LAK on r2SCAN geometries predicts that an O atom (bonded to 2 Ga and 2 Zn; 3.04 Å from the defect) at interstitial H (charge +1; as a hydroxyl; nearest metals Zn at 2.5 Å, Zn at 2.6 Å, In at 2.7 Å, Zn at 2.9 Å and Zn at 3.0 Å) in a-InGaZnO4 cooled at a rate of 3 × 10¹² K/s (remark: such values missed their lab check; a learned potential made the glass) has a quadrupole coupling C_Q of ¹⁷O of 2.93 MHz.